Relaxed structures from a DFT study of SiI2 adsorbed on Si-terminated Mo3Si(110) precovered with 4.4 Cl per nm²

They can include metastable forms and reference structures, such as a clean host or a free molecule. Learned potentials proposed many of the starting structures, and made any amorphous part.

A slab (Cl6I2Mo48Si25), relaxed in rev-vdW-DF2 with the first 32 atoms held:
81
Lattice="11.9807 0 0 -3.9936 11.2955 0 0 0 22.5" pbc="T T F"
Si 5.99 0 6
Si 9.984 1.412 6
Si 1.997 2.824 6
Si 5.99 4.236 6
Si -1.997 5.648 6
Si 1.997 7.06 6
Si 5.99 8.472 6
Si -1.997 9.884 6
Mo 0.499 0.706 6.865
Mo 3.494 0.706 6.865
Mo -0.499 3.53 6.865
Mo 8.486 3.53 6.865
Mo 4.493 6.354 6.865
Mo 7.488 6.354 6.865
Mo 0.499 9.178 6.865
Mo 3.494 9.178 6.865
Mo 7.987 0.706 7.729
Mo 5.99 2.118 7.729
Mo 3.994 3.53 7.729
Mo 1.997 4.942 7.729
Mo 0 6.354 7.729
Mo -1.997 7.766 7.729
Mo 7.987 9.178 7.729
Mo 5.99 10.589 7.729
Mo 1.498 2.118 8.594
Mo 10.483 2.118 8.594
Mo 6.489 4.942 8.594
Mo 9.485 4.942 8.594
Mo 2.496 7.766 8.594
Mo 5.491 7.766 8.594
Mo -1.498 10.589 8.594
Mo 1.498 10.589 8.594
Si 3.994 1.415 9.444
Si 7.981 2.822 9.436
Si -0.001 4.239 9.441
Si 3.996 5.645 9.448
Si 7.988 7.063 9.437
Si -0.009 8.467 9.422
Si 4.005 9.885 9.425
Si 7.979 11.285 9.432
Mo 9.44 0.622 10.329
Mo 6.538 0.8 10.335
Mo 5.445 3.449 10.337
Mo 2.535 3.616 10.331
Mo 1.451 6.26 10.33
Mo -1.455 6.452 10.334
Mo -2.546 9.087 10.327
Mo 6.545 9.259 10.369
Mo 1.978 0.691 11.111
Mo 9.984 3.522 11.084
Mo 6.013 6.366 11.123
Mo 3.987 7.768 11.129
Mo 1.994 9.178 11.069
Mo -0.01 10.579 11.126
Mo -0.006 2.108 11.164
Mo 7.991 4.941 11.156
Mo 4.395 1.939 12.105
Mo 7.572 2.313 12.114
Mo 0.426 4.755 12.113
Mo 3.575 5.118 12.11
Mo -0.394 7.97 12.089
Mo 4.388 10.436 12.06
Mo 8.438 7.613 12.213
Mo 7.595 10.734 12.234
Si 5.955 0.039 12.679
Si 9.992 1.378 12.705
Si 2.01 2.862 12.707
Si 5.978 4.202 12.71
Si -1.981 5.645 12.665
Si 2.002 7.025 12.691
Si 5.973 8.465 12.713
Si -2.039 9.844 12.685
Cl 3.176 2.051 14.439
Cl 8.79 2.149 14.415
Cl -0.823 4.917 14.425
Cl 4.808 5 14.442
Cl 0.788 7.816 14.407
Si 7.075 9.717 14.419
Cl 3.146 10.553 14.379
I 8.45 7.583 15.112
I 6.074 10.417 16.582

A slab (Cl6I2Mo48Si25), relaxed in rev-vdW-DF2 with the first 32 atoms held:
81
Lattice="11.9807 0 0 -3.9936 11.2955 0 0 0 22.5" pbc="T T F"
Si 5.99 0 6
Si 9.984 1.412 6
Si 1.997 2.824 6
Si 5.99 4.236 6
Si -1.997 5.648 6
Si 1.997 7.06 6
Si 5.99 8.472 6
Si -1.997 9.884 6
Mo 0.499 0.706 6.865
Mo 3.494 0.706 6.865
Mo -0.499 3.53 6.865
Mo 8.486 3.53 6.865
Mo 4.493 6.354 6.865
Mo 7.488 6.354 6.865
Mo 0.499 9.178 6.865
Mo 3.494 9.178 6.865
Mo 7.987 0.706 7.729
Mo 5.99 2.118 7.729
Mo 3.994 3.53 7.729
Mo 1.997 4.942 7.729
Mo 0 6.354 7.729
Mo -1.997 7.766 7.729
Mo 7.987 9.178 7.729
Mo 5.99 10.589 7.729
Mo 1.498 2.118 8.594
Mo 10.483 2.118 8.594
Mo 6.489 4.942 8.594
Mo 9.485 4.942 8.594
Mo 2.496 7.766 8.594
Mo 5.491 7.766 8.594
Mo -1.498 10.589 8.594
Mo 1.498 10.589 8.594
Si 11.971 0 9.443
Si 4.003 1.411 9.443
Si 7.988 2.826 9.427
Si 0.012 4.242 9.426
Si -0.012 8.465 9.426
Si 3.993 9.881 9.427
Si 3.981 5.631 9.456
Si 8 7.076 9.456
Mo 9.432 0.604 10.324
Mo 6.543 0.808 10.324
Mo 5.449 3.453 10.331
Mo 1.457 6.255 10.326
Mo -1.456 6.452 10.326
Mo 6.532 9.255 10.331
Mo 2.548 3.577 10.365
Mo -2.548 9.131 10.365
Mo 1.997 0.706 11.143
Mo -0.012 2.119 11.11
Mo 9.989 3.549 11.069
Mo 7.987 4.948 11.149
Mo 5.99 6.354 11.085
Mo 3.994 7.76 11.149
Mo 1.992 9.158 11.069
Mo 0.011 10.588 11.11
Mo 7.588 2.336 12.081
Mo 0.41 4.765 12.086
Mo 3.565 5.093 12.149
Mo 8.416 7.614 12.149
Mo -0.409 7.943 12.086
Mo 4.393 10.371 12.081
Mo 4.46 1.95 12.171
Mo 7.521 10.757 12.171
Si 9.977 1.447 12.644
Si 2.003 11.26 12.644
Si 5.97 4.219 12.71
Si -1.987 5.698 12.698
Si 1.987 7.01 12.698
Si 6.011 8.489 12.71
Si 2.011 2.876 12.778
Si -2.011 9.83 12.778
Si 1.998 0.704 13.873
Cl 8.73 2.164 14.377
Cl -0.818 4.875 14.419
Cl 0.818 7.832 14.419
Cl 3.249 10.543 14.377
Cl 4.798 5.03 14.462
Cl 7.182 7.677 14.462
I 4.365 1.476 15.02
I 7.616 11.233 15.02

A slab (Cl6I2Mo48Si25), relaxed in rev-vdW-DF2 with the first 32 atoms held:
81
Lattice="11.9807 0 0 -3.9936 11.2955 0 0 0 22.5" pbc="T T F"
Si 5.99 0 6
Si 9.984 1.412 6
Si 1.997 2.824 6
Si 5.99 4.236 6
Si -1.997 5.648 6
Si 1.997 7.06 6
Si 5.99 8.472 6
Si -1.997 9.884 6
Mo 0.499 0.706 6.865
Mo 3.494 0.706 6.865
Mo -0.499 3.53 6.865
Mo 8.486 3.53 6.865
Mo 4.493 6.354 6.865
Mo 7.488 6.354 6.865
Mo 0.499 9.178 6.865
Mo 3.494 9.178 6.865
Mo 7.987 0.706 7.729
Mo 5.99 2.118 7.729
Mo 3.994 3.53 7.729
Mo 1.997 4.942 7.729
Mo 0 6.354 7.729
Mo -1.997 7.766 7.729
Mo 7.987 9.178 7.729
Mo 5.99 10.589 7.729
Mo 1.498 2.118 8.594
Mo 10.483 2.118 8.594
Mo 6.489 4.942 8.594
Mo 9.485 4.942 8.594
Mo 2.496 7.766 8.594
Mo 5.491 7.766 8.594
Mo -1.498 10.589 8.594
Mo 1.498 10.589 8.594
Si 4.002 1.407 9.433
Si 7.974 2.82 9.432
Si -0.011 4.238 9.449
Si 4 5.643 9.449
Si 7.989 7.062 9.436
Si -0.008 8.466 9.422
Si 3.995 9.886 9.431
Si 7.978 11.281 9.419
Mo 9.428 0.631 10.308
Mo 5.449 3.435 10.349
Mo 2.533 3.62 10.326
Mo 1.446 6.262 10.329
Mo -1.465 6.445 10.334
Mo -2.543 9.082 10.322
Mo 6.558 0.811 10.373
Mo 6.545 9.261 10.359
Mo 1.974 0.688 11.098
Mo -0.017 2.093 11.138
Mo 9.964 3.494 11.121
Mo 6.013 6.382 11.112
Mo 3.984 7.773 11.133
Mo 1.995 9.174 11.072
Mo -0.013 10.575 11.121
Mo 7.988 4.932 11.16
Mo 4.362 1.907 12.087
Mo 0.418 4.752 12.104
Mo 3.553 5.12 12.097
Mo -0.398 7.957 12.089
Mo 4.409 10.462 12.085
Mo 8.432 7.616 12.217
Mo 7.616 10.726 12.202
Mo 7.64 2.358 12.269
Si 5.937 0.012 12.677
Si 9.959 1.319 12.679
Si 1.986 2.855 12.695
Si 5.979 4.277 12.664
Si -1.988 5.656 12.674
Si 1.991 7.023 12.697
Si 5.977 8.478 12.702
Si -2.034 9.834 12.681
Cl 3.182 2.048 14.412
Cl -0.868 4.88 14.422
Cl 4.856 4.931 14.417
Cl 0.76 7.799 14.413
Si 7.076 9.772 14.407
Cl 3.121 10.546 14.372
Cl 7.6 2.536 14.653
I 8.401 7.614 15.122
I 6.074 10.608 16.513

A slab (Cl6I2Mo48Si25), relaxed in rev-vdW-DF2 with the first 32 atoms held:
81
Lattice="11.9807 0 0 -3.9936 11.2955 0 0 0 22.5" pbc="T T F"
Si 5.99 0 6
Si 9.984 1.412 6
Si 1.997 2.824 6
Si 5.99 4.236 6
Si -1.997 5.648 6
Si 1.997 7.06 6
Si 5.99 8.472 6
Si -1.997 9.884 6
Mo 0.499 0.706 6.865
Mo 3.494 0.706 6.865
Mo -0.499 3.53 6.865
Mo 8.486 3.53 6.865
Mo 4.493 6.354 6.865
Mo 7.488 6.354 6.865
Mo 0.499 9.178 6.865
Mo 3.494 9.178 6.865
Mo 7.987 0.706 7.729
Mo 5.99 2.118 7.729
Mo 3.994 3.53 7.729
Mo 1.997 4.942 7.729
Mo 0 6.354 7.729
Mo -1.997 7.766 7.729
Mo 7.987 9.178 7.729
Mo 5.99 10.589 7.729
Mo 1.498 2.118 8.594
Mo 10.483 2.118 8.594
Mo 6.489 4.942 8.594
Mo 9.485 4.942 8.594
Mo 2.496 7.766 8.594
Mo 5.491 7.766 8.594
Mo -1.498 10.589 8.594
Mo 1.498 10.589 8.594
Si 11.96 0.011 9.434
Si 4.005 1.41 9.433
Si 8.002 2.82 9.426
Si 0.01 4.24 9.43
Si -0.004 8.464 9.433
Si 4 9.879 9.43
Si 3.974 5.632 9.459
Si 7.996 7.077 9.456
Mo 6.568 0.788 10.307
Mo 5.452 3.457 10.307
Mo 1.464 6.262 10.334
Mo -1.452 6.449 10.324
Mo 6.532 9.268 10.338
Mo 9.415 0.587 10.364
Mo 2.54 3.577 10.365
Mo -2.555 9.125 10.355
Mo 1.985 0.691 11.117
Mo -0.011 2.117 11.129
Mo 9.99 3.549 11.073
Mo 7.99 4.949 11.144
Mo 5.99 6.343 11.082
Mo 2.008 9.181 11.111
Mo 0.003 10.589 11.076
Mo 4.002 7.77 11.162
Mo 4.426 2.008 12.057
Mo 7.577 2.33 12.072
Mo 0.418 4.755 12.088
Mo 8.437 7.613 12.143
Mo -0.398 7.934 12.075
Mo 3.572 5.082 12.15
Mo 7.537 10.779 12.18
Mo 4.323 10.331 12.258
Si 5.976 0.011 12.633
Si 9.966 1.463 12.652
Si 5.969 4.216 12.704
Si -1.976 5.692 12.701
Si 2.004 6.997 12.712
Si 6.02 8.445 12.677
Si 2.041 2.841 12.794
Si -1.986 9.812 12.762
Si 1.934 0.638 13.894
Cl 8.71 2.179 14.371
Cl -0.788 4.881 14.422
Cl 0.867 7.849 14.414
Cl 4.806 4.947 14.49
Cl 7.111 7.714 14.45
Cl 4.247 10.195 14.642
I 4.928 1.048 14.844
I 7.572 11.233 14.993

A slab (Cl6I2Mo48Si25), relaxed in rev-vdW-DF2 with the first 32 atoms held:
81
Lattice="11.9807 0 0 -3.9936 11.2955 0 0 0 22.5" pbc="T T F"
Si 5.99 0 6
Si 9.984 1.412 6
Si 1.997 2.824 6
Si 5.99 4.236 6
Si -1.997 5.648 6
Si 1.997 7.06 6
Si 5.99 8.472 6
Si -1.997 9.884 6
Mo 0.499 0.706 6.865
Mo 3.494 0.706 6.865
Mo -0.499 3.53 6.865
Mo 8.486 3.53 6.865
Mo 4.493 6.354 6.865
Mo 7.488 6.354 6.865
Mo 0.499 9.178 6.865
Mo 3.494 9.178 6.865
Mo 7.987 0.706 7.729
Mo 5.99 2.118 7.729
Mo 3.994 3.53 7.729
Mo 1.997 4.942 7.729
Mo 0 6.354 7.729
Mo -1.997 7.766 7.729
Mo 7.987 9.178 7.729
Mo 5.99 10.589 7.729
Mo 1.498 2.118 8.594
Mo 10.483 2.118 8.594
Mo 6.489 4.942 8.594
Mo 9.485 4.942 8.594
Mo 2.496 7.766 8.594
Mo 5.491 7.766 8.594
Mo -1.498 10.589 8.594
Mo 1.498 10.589 8.594
Si 3.995 1.412 9.437
Si 7.975 2.83 9.427
Si 0.014 4.239 9.425
Si -0.001 8.467 9.435
Si 3.991 9.879 9.434
Si 7.979 11.293 9.432
Si 3.982 5.638 9.452
Si 7.992 7.082 9.458
Mo 9.42 0.619 10.295
Mo 6.543 0.803 10.318
Mo 5.409 3.467 10.332
Mo 1.463 6.244 10.339
Mo -1.455 6.46 10.325
Mo 6.523 9.243 10.322
Mo 2.571 3.599 10.381
Mo -2.545 9.132 10.365
Mo 2.003 0.711 11.122
Mo -0.017 2.114 11.082
Mo 9.981 3.537 11.09
Mo 7.998 4.955 11.102
Mo 5.978 6.336 11.139
Mo 1.997 9.179 11.077
Mo 0.014 10.593 11.133
Mo 3.988 7.748 11.166
Mo 7.648 2.272 12.068
Mo 0.376 4.744 12.07
Mo 8.407 7.625 12.147
Mo -0.434 7.946 12.085
Mo 4.406 10.421 12.09
Mo 7.546 10.73 12.082
Mo 4.446 1.936 12.176
Mo 3.629 5.128 12.319
Si 9.947 1.386 12.653
Si 1.972 2.868 12.748
Si 5.993 4.22 12.682
Si -2.013 5.704 12.697
Si 1.986 7.066 12.668
Si 5.992 8.511 12.712
Si 2.038 11.287 12.664
Si -2.041 9.861 12.795
Si 2.018 0.767 13.909
Cl 7.185 3.464 14.408
Cl -0.843 4.858 14.401
Cl 0.858 7.754 14.411
Cl 3.294 10.635 14.436
Cl 7.112 7.718 14.473
Cl 3.639 5.22 14.71
I 11.211 0.239 14.889
I 4.358 1.522 14.991
